Computed values

| Crystal | Symmetry | Case | Theory | Remark | Result |
|---|---|---|---|---|---|
| MoW3S4Se4 | P1 | - | PET-MAD-S 1.6+D3(BJ) (machine-learned potential) | - | highest zone-centre vibration of the computed cell 407.6 cm⁻¹; energy of mixing from MoSSe and WSSe in the Cm structure -0.052 meV/atom |
| SnPb3Se2Te2 | Fmm2 | - | PBEsol | - | highest zone-centre vibration of the computed cell 116.4 cm⁻¹; energy of mixing from Pb2SeTe and Sn2SeTe in the Pmm2 structure 2.884 meV/atom |
| CsRbLi4P2 | Pmm2 | - | HSE06 | - | highest zone-centre vibration of the computed cell 471.2 cm⁻¹ |
| AuSeBr | P-1 | - | HSE06+D3(BJ) | - | highest zone-centre vibration of the computed cell 275.9 cm⁻¹ |
| Te2AsPCl2 | Pm | - | PET-MAD-S 1.6+D3(BJ) (machine-learned potential) | - | highest zone-centre vibration of the computed cell 321.1 cm⁻¹; energy of mixing from TeAsCl and TePCl in the P3m1 structure -16.64 meV/atom |
| FeRuPt2 | P4/mmm | - | MACE-MPA-0 (machine-learned potential) | - | highest zone-centre vibration of the computed cell 222.9 cm⁻¹; energy of mixing from FePt and RuPt in the P4/mmm structure 32.73 meV/atom |
| Nb2Co2GaBi | I-42d | - | HSE06 | - | highest zone-centre vibration of the computed cell 291.8 cm⁻¹ |
| beta-molybdic oxide | - | - | PBEsol | - | highest zone-centre vibration of the computed cell 1012 cm⁻¹ |
| Cd2Sn2AsP2Sb | C2 | - | r2SCAN | - | highest zone-centre vibration of the computed cell 312.6 cm⁻¹; energy of mixing from Cd2Sn2As3Sb and Cd2Sn2P3Sb in the C2 structure 5.478 meV/atom |
| Sn6S3TeSe2 | Cm | - | PBEsol | - | highest zone-centre vibration of the computed cell 174.6 cm⁻¹; energy of mixing from Sn2STe and Sn2SSe in the Cm structure 6.450 meV/atom |
| Cs2PbClI3Br2 | Fmm2 | - | HSE06 | - | highest zone-centre vibration of the computed cell 232.8 cm⁻¹ |
| Y4AsN3 | Pm-3m | - | optB86b-vdW | - | highest zone-centre vibration of the computed cell 346.9 cm⁻¹ |
| NaMnSb | P4/nmm | -1.5% uniaxial strain along [100], other dimensions held | MACE-MPA-0 (machine-learned potential) | - | highest zone-centre vibration of the computed cell 184.8 cm⁻¹; energy relative to the unstrained cell 0.955 meV/atom; uniaxial stress, positive in tension -0.781 GPa |
| Li2Ca2Br3Cl3 | P1 | - | PBEsol | - | highest zone-centre vibration of the computed cell 290.8 cm⁻¹; energy of mixing from LiCaCl3 and LiCaBr3 in the R3c structure 6.253 meV/atom |
| MgNiO2 | P4/mmm | - | PBEsol | doubtful: the run may have ended in a false, metastable or unconverged electronic or spin state | highest zone-centre vibration of the computed cell 549.2 cm⁻¹ |
| ordered Si0.5Ge0.5O2 | Cm | - | rigid-ion Morse (force field) | doubtful | highest zone-centre vibration of the computed cell 1069 cm⁻¹ |
| IrPt5 | P2/m | - | PET-OMAD-S (machine-learned potential) | - | highest zone-centre vibration of the computed cell 199.8 cm⁻¹ |
| tricalcium silicate (Ca3SiO5) | P-43m | - | r²SCAN+D4 | - | highest zone-centre vibration of the computed cell 940.0 cm⁻¹ |
| rock-salt CaO | Fm-3m | - | rev-vdW-DF2 | - | highest zone-centre vibration of the computed cell 388.4 cm⁻¹ |
| Ba4CaSc3Sb4 | I-42m | - | r2SCAN | - | highest zone-centre vibration of the computed cell 225.4 cm⁻¹ |
| K2PbSe2O8 | R-3m | - | MACE-MPA-0 (machine-learned potential) | - | highest zone-centre vibration of the computed cell 824.9 cm⁻¹ |
| Hg4ZnSTe4 | Cm | - | PBEsol | - | highest zone-centre vibration of the computed cell 284.1 cm⁻¹ |
| Zn2HfSnO6 | P2_1/c | - | r2SCAN | - | highest zone-centre vibration of the computed cell 729.8 cm⁻¹ |
| LuScSe2O6F2 | Pm | - | SevenNet-l3i5 (machine-learned potential) | - | highest zone-centre vibration of the computed cell 836.2 cm⁻¹ |
| Sc4ZrHg | P4/mmm | - | MACE-MPA-0 (machine-learned potential) | - | highest zone-centre vibration of the computed cell 187.7 cm⁻¹ |
| BeCd3Te3Se | R3m | - | HSE06 | - | highest zone-centre vibration of the computed cell 410.1 cm⁻¹; energy of mixing from BeCd3Se4 and BeCd3Te4 in the P-43m structure 12.78 meV/atom |
| KAcSn2Se4 | I4/mmm | - | PBEsol | - | highest zone-centre vibration of the computed cell 200.5 cm⁻¹ |
| K2IClF2 | I4mm | - | PBEsol | - | highest zone-centre vibration of the computed cell 335.1 cm⁻¹ |
| YbAg2Si2 | Fmmm | - | PET-OMat-S (machine-learned potential) | - | highest zone-centre vibration of the computed cell 488.8 cm⁻¹ |
| CsLiCdSe2 | I-4m2 | - | PET-OMat-S (machine-learned potential) | - | highest zone-centre vibration of the computed cell 304.3 cm⁻¹ |
| RaBa2Se3 | P-3m1 | - | PET-MAD-S 1.6 (machine-learned potential) | - | highest zone-centre vibration of the computed cell 160.6 cm⁻¹ |
| K2NaLiSe2 | P-4m2 | - | PBEsol | - | highest zone-centre vibration of the computed cell 296.2 cm⁻¹ |